DFT results

surface reaction CH3CHC(O)CHC_ads → CH3CC(O)CHC_ads + H_ads on single-crystal Ru(0001); harmonic transition-state theory on rev-vdW-DF2 (remark: this method missed its lab check on barriers); log10 of the forward rate coefficient in s⁻¹ at 200 °C: 6.8; log10 of the forward rate coefficient in s⁻¹ at 300 °C: 8.0; log10 of the forward rate coefficient in s⁻¹ at 400 °C: 8.8; lg(k_rev/s⁻¹) at 300 °C, site-normalised, unit coverages: 7.9
SiCl2(ads) → SiCl(ads) + Cl(ads) on Rh(111) at a Si precoverage of 15.9 nm⁻², slab area 1.01 × 10⁻¹⁴ cm² per cell; harmonic transition-state theory on optB88-vdW//rev-vdW-DF2 (remark: the same calculation in rev-vdW-DF2 missed its lab check on clean surfaces' barriers); log10 of the forward rate coefficient in s⁻¹ at 200 °C: 7.9; log10 of the forward rate coefficient in s⁻¹ at 300 °C: 8.7; log10 of the forward rate coefficient in s⁻¹ at 400 °C: 9.2; lg(k_rev/s⁻¹) at 300 °C, site-normalised, unit coverages: 11.0; log10 of the reaction probability per gas-surface collision at 300 °C: 0.0
cyclo[CCCHCHCHCH]* → cyclo[CCCCHCHCH]* + H* on Ir(211); harmonic transition-state theory on rev-vdW-DF2 (remark: this method missed its lab check on barriers); log10 of the forward rate coefficient in s⁻¹ at 200 °C: 3.7; log10 of the forward rate coefficient in s⁻¹ at 300 °C: 5.4; log10 of the forward rate coefficient in s⁻¹ at 400 °C: 6.6; lg(k_rev/s⁻¹) at 300 °C, site-normalised, unit coverages: 2.5
O atom transfer from adsorbed HCHO to the Si-terminated (112) surface of tetragonal WSi2, leaving CH2*; harmonic transition-state theory on rev-vdW-DF2 (remark: this method missed its lab check on barriers; the surface itself rearranges); log10 of the forward rate coefficient in s⁻¹ at 200 °C: 5.1; log10 of the forward rate coefficient in s⁻¹ at 300 °C: 6.5; log10 of the forward rate coefficient in s⁻¹ at 400 °C: 7.5; lg(k_rev/s⁻¹) at 300 °C, site-normalised, unit coverages: -1.4; log10 of the reaction probability per gas-surface collision at 300 °C: 0.0
the reaction COOH* → CO2* + H* on Al/Co-terminated CoAl(110); harmonic transition-state theory on optB88-vdW//rev-vdW-DF2 (remark: the same calculation in rev-vdW-DF2 missed its lab check on barriers); log10 of the forward rate coefficient in s⁻¹ at 200 °C: 4.2; log10 of the forward rate coefficient in s⁻¹ at 300 °C: 5.8; log10 of the forward rate coefficient in s⁻¹ at 400 °C: 7.0; lg(k_rev/s⁻¹) at 300 °C, site-normalised, unit coverages: -0.2
surface reaction CH3NH2_ads → CH3NH_ads + H_ads on single-crystal Mo(110); harmonic transition-state theory on rev-vdW-DF2 (remark: this method missed its lab check on barriers); log10 of the forward rate coefficient in s⁻¹ at 200 °C: 6.4; log10 of the forward rate coefficient in s⁻¹ at 300 °C: 7.5; log10 of the forward rate coefficient in s⁻¹ at 400 °C: 8.3; lg(k_rev/s⁻¹) at 300 °C, site-normalised, unit coverages: -0.3; log10 of the reaction probability per gas-surface collision at 300 °C: 0.0
dissociation of adsorbed CH3Cl into adsorbed CH3 and adsorbed Cl on the Ru/Si-terminated (110) surface of CsCl-type RuSi; harmonic transition-state theory on optB88-vdW//rev-vdW-DF2 (remark: the same calculation in rev-vdW-DF2 missed its lab check on barriers); log10 of the forward rate coefficient in s⁻¹ at 200 °C: 1.8; log10 of the forward rate coefficient in s⁻¹ at 300 °C: 3.8; log10 of the forward rate coefficient in s⁻¹ at 400 °C: 5.3; lg(k_rev/s⁻¹) at 300 °C, site-normalised, unit coverages: -1.2; log10 of the reaction probability per gas-surface collision at 300 °C: -7.4
TaCl4* → TaCl3* + Cl* on the Al-terminated Al3Ta(110) surface; harmonic transition-state theory on RPBE//rev-vdW-DF2 (remark: the program warned about an electronic state); log10 of the forward rate coefficient in s⁻¹ at 200 °C: 8.2; log10 of the forward rate coefficient in s⁻¹ at 300 °C: 9.1; log10 of the forward rate coefficient in s⁻¹ at 400 °C: 9.7
decomposition of adsorbed MoO(NH2)Cl2 to adsorbed MoOCl2 and NH2 over the Mo/N-terminated (001) surface of β-Mo2N; harmonic transition-state theory on optB88-vdW//rev-vdW-DF2 (remark: the same calculation in rev-vdW-DF2 missed its lab check on barriers); log10 of the forward rate coefficient in s⁻¹ at 200 °C: 0.5; log10 of the forward rate coefficient in s⁻¹ at 300 °C: 2.8; log10 of the forward rate coefficient in s⁻¹ at 400 °C: 4.3; lg(k_rev/s⁻¹) at 300 °C, site-normalised, unit coverages: 9.1
reaction cyclo[CH(SiCl2)CHCHCHCH]* → (Cp)* + SiCl2* on Ni/Si-terminated NiSi(010) (axes b < a < c); harmonic transition-state theory on RPBE//rev-vdW-DF2; log10 of the forward rate coefficient in s⁻¹ at 200 °C: 3.0; log10 of the forward rate coefficient in s⁻¹ at 300 °C: 4.8; log10 of the forward rate coefficient in s⁻¹ at 400 °C: 6.0; lg(k_rev/s⁻¹) at 300 °C, site-normalised, unit coverages: 1.7
the reaction Ti(CH3C(CH2)CH3)F3* → TiF3* + CH3C(CH2)CH3* on Al-terminated Al3Ti(110); harmonic transition-state theory on optB88-vdW//rev-vdW-DF2 (remark: the same calculation in rev-vdW-DF2 missed its lab check on barriers; no saddle was found on the path); log10 of the forward rate coefficient in s⁻¹ at 200 °C: 8.9; log10 of the forward rate coefficient in s⁻¹ at 300 °C: 10.3; log10 of the forward rate coefficient in s⁻¹ at 400 °C: 11.3; lg(k_rev/s⁻¹) at 300 °C, site-normalised, unit coverages: 12.0
reaction SiF* + H* → HF* + Si* on Mo/Si-terminated tetragonal MoSi2(110); harmonic transition-state theory on rev-vdW-DF2 (remark: this method missed its lab check on barriers; a lower path, on which other bonds change too, may exist); base-10 logarithm of the per-site forward rate constant in s⁻¹ at 200 °C and unit coverages: -7.7; base-10 logarithm of the per-site forward rate constant in s⁻¹ at 300 °C and unit coverages: -4.1; base-10 logarithm of the per-site forward rate constant in s⁻¹ at 400 °C and unit coverages: -1.5; lg(k_rev/s⁻¹) at 300 °C, site-normalised, unit coverages: 5.7